We ran r²SCAN on an added Sb atom in TiSi<sub>2</sub> (Cmcm) (Si-site kick-out, with the displaced Si kept in the cell) and found that its magnetic moment of Sb is 0 μB, its relaxation volume is 30.8 Å³, its shortest Sb-Si distance is 2.60 Å and its shortest Sb-Ti distance is 2.67 Å.